DFT results

hybrid DFT (HSE06) predicts that the point defect Nb_{Ta}[0] in TaNbCN (space group No. 186) (32-atom supercell) has an electronic density of states near the Fermi level (within about 0.4 eV) of 0.256 states/eV per atom.